First-principles data

## the aqueous reaction HF + GeF3(NH2) → NH3 + GeF4, undissociated molecules at 1 mol/L in pure water, no explicit solvent
PBE0-D3(BJ)/SMD//B3LYP-D4 results
remark: checked against only a few measurements; the continuum hydrates HF too weakly
G(products) − G(reactants) at 25 °C: 4.7 kJ mol⁻¹

## the aqueous reaction H2O + Al(OH)2(AsH2)(H2O) → AsH3 + Al(OH)3(H2O), undissociated molecules at 1 mol/L in pure water, no explicit solvent
ωB97M-V/SMD//B3LYP-D4 results
remark: checked against only a few measurements
G(products) − G(reactants) at 25 °C: -86.1 kJ mol⁻¹
ΔE_rxn (electronic): -66.6 kJ mol⁻¹